compound & functional & result \\
\hline
tetragonal ZrO2 (100)/cubic PbSe (110) & r²SCAN+rVV10 with HSE06 band edges & valence band offset of ZrO2 with respect to PbSe -3.15 eV; conduction band offset of ZrO2 with respect to PbSe 2.23 eV \\
orthorhombic GeS (100)/hexagonal BeO (10-10) & r²SCAN+rVV10 with HSE06 band edges & valence band offset of GeS with respect to BeO 3.87 eV; conduction band offset of GeS with respect to BeO -4.03 eV \\
Fm-3m NaF(100) on I-42d AgAlSe2(110) & r²SCAN+rVV10 with HSE06 band edges & valence band offset of NaF with respect to AgAlSe2 -3.64 eV; conduction band offset of NaF with respect to AgAlSe2 2.89 eV \\
trigonal B2O3 (01-11)/hexagonal WS2 (0001) & r²SCAN+rVV10 with HSE06 band edges & valence band offset of B2O3 with respect to WS2 -4.31 eV; conduction band offset of B2O3 with respect to WS2 2.70 eV \\